* CdTe (F-43m) with Li on 3.12% of the Cd sites (4.5×10²⁰ cm⁻³), periodic array of neutral dopants, at the undoped r2SCAN+rVV10 lattice, no spin-orbit coupling: DFT-r2SCAN (remark: not checked against measurements) impurity potential seen by holes 0.18 eV from E_V at a crystal momentum transfer of 0.48 Å⁻¹ (rms matrix element × V_cell) 20 eV Å³
* Al-doped 4H-SiC (P6₃mc, 0.781% of C sites substituted, 3.8×10²⁰ cm⁻³), periodic array of neutral dopants, site beside 4 Si (quasi-cubic), at the undoped r2SCAN lattice, site symmetry 3m, no spin-orbit coupling: TASK on r²SCAN geometries (remark: not checked against measurements; another form is close in energy, and other methods may prefer it) impurity potential seen by holes 0.06 eV from E_V at a crystal momentum transfer of 0.31 Å⁻¹ (rms matrix element × V_cell) 73 eV Å³
* AlAs (F-43m) with Mg on 1.56% of the Al sites (3.4×10²⁰ cm⁻³), periodic array of neutral dopants, at the undoped r2SCAN lattice, no spin-orbit coupling: TASK on r²SCAN geometries (remark: not checked against measurements) impurity potential seen by holes 0.13 eV from E_V at a crystal momentum transfer of 0.48 Å⁻¹ (rms matrix element × V_cell) 39 eV Å³
* AlSb (F-43m) with Be on 6.25% of the Al sites (1.1×10²¹ cm⁻³), periodic array of neutral dopants, at the undoped r2SCAN+rVV10 lattice, no spin-orbit coupling: HSE06 on r²SCAN geometries (remark: not checked against measurements) impurity potential seen by holes 0.22 eV from E_V at a crystal momentum transfer of 0.72 Å⁻¹ (rms matrix element × V_cell) 36 eV Å³